{"compound": "melt-quenched amorphous InGaZnO4 (quench rate 3 K/ps)", "system": "O atom (neighbours Ga at 1.81 Å (which has 3 O), In at 2.15 Å (6 O), In at 2.23 Å (5 O); 2.15 Å from the defect) at an O vacancy (charge +1; the missing O was bonded to 2 In, 1 Ga and 1 Zn; nearest metals Ga at 1.5 Å, Zn at 2.0 Å, In at 2.1 Å, In at 2.6 Å and Zn at 3.3 Å)", "method": "HSE06 on r²SCAN geometries", "remark": "a learned potential made the glass; this form is never the stable one in HSE06", "Ns↑ − Ns↓ in the atom's PAW sphere [electrons]": 0.007, "l = 1 projected spin population in the atom's PAW augmentation sphere [electrons]": 0.111}
{"compound": "glassy Ga2O3", "system": "O atom (neighbours Ga at 1.91 Å (which has 4 O), Ga at 1.94 Å (5 O), Ga at 1.96 Å (4 O); 2.39 Å from the defect) at an O vacancy (charge +1; the missing O was bonded to 2 Ga; nearest metals Ga at 1.7 Å, Ga at 1.9 Å, Ga at 3.0 Å, Ga at 3.5 Å and Ga at 3.6 Å)", "method": "LAK on r²SCAN geometries", "remark": "a learned potential made the glass; this form is never the stable one in HSE06", "Ns↑ − Ns↓ in the atom's PAW sphere [electrons]": 0.004, "l = 1 projected spin population in the atom's PAW augmentation sphere [electrons]": 0.073}
{"compound": "amorphous In2O3", "system": "In atom (neighbours O at 2.10, 2.14, 2.20, 2.21 and 2.32 Å; nearest metal In at 3.25 Å; 4.85 Å from the defect) at an O vacancy (charge +1; the missing O was bonded to 4 In; nearest metals In at 1.9 Å, In at 2.2 Å, In at 2.2 Å, In at 2.7 Å and In at 4.0 Å)", "method": "r2SCAN", "remark": "a learned potential made the glass; it may ionize in a larger cell; this form is never the stable one in HSE06", "Ns↑ − Ns↓ in the atom's PAW sphere [electrons]": 0.003, "l = 1 projected spin population in the atom's PAW augmentation sphere [electrons]": 0.001, "d-orbital spin population in the atom's PAW sphere [electrons]": 0.001}
{"compound": "amorphous gallium-zinc oxide (1:1 Ga:Zn)", "system": "Zn atom (neighbours O at 1.92, 1.93 and 2.00 Å; H at 1.67 Å; nearest metal Zn at 2.69 Å; 1.67 Å from the defect) at interstitial H (charge 0; as H on metal; nearest metals Zn at 1.7 Å, Zn at 1.9 Å, Ga at 3.1 Å, Zn at 3.4 Å and Ga at 3.6 Å)", "method": "HSE06 on r²SCAN geometries", "remark": "a learned potential made the glass; the structure isn't a minimum in HSE06; this form is never the stable one in HSE06", "Ns↑ − Ns↓ in the atom's PAW sphere [electrons]": 0.010, "l = 1 projected spin population in the atom's PAW augmentation sphere [electrons]": 0.036, "d-orbital spin population in the atom's PAW sphere [electrons]": 0.048}